DFT results

crystal	space group	case	lab value	theory	compression modulus [GPa]
Ge1 Li2 Se3	No. 9	-	-	MACE-MPA-0 (machine-learned potential)	25
Cu1 Pd1	No. 166	-	-	PBEsol	185
Al1 Mg3 Zr4	No. 123	-	-	MACE-MPA-0 (machine-learned potential)	85
HfTeH2	R3m	-	-	vdW-DF-cx	98
Hf1 S4 Se2 Zr2	No. 8	-	-	MACE-MPA-0+D3(BJ) (machine-learned potential)	39
Co1 Ir1 Mo1 W1	No. 47	-	-	PBEsol	322
Au1 Rh3	No. 187	-	-	PBEsol	248
Cl4 Hg1 Ti2	No. 12	-	-	LDA	26
SrPbSO6	P312	-	-	HISS+SOC	115
α-quartz SiO₂	No. 154	at 3 GPa	SiO2 (quartz, P3121) at ambient pressure: bulk modulus 36 GPa (298 K)	PBEsol	47
ScCuSi	P63/mmc	-	-	HSE06	109
CuSi2P3	Imm2	-	-	SOGGA	109
Co2 Hf1 Sc3	No. 42	-	-	SevenNet-0 (machine-learned potential)	73
Al1 La1 O8 Ta2	No. 10	-	-	PBEsol	178
Ag1 Ni1 Sn8	No. 21	-	-	MACE-MPA-0 (machine-learned potential)	49
N2 P1 Rb1	No. 140	-	-	PBEsol	20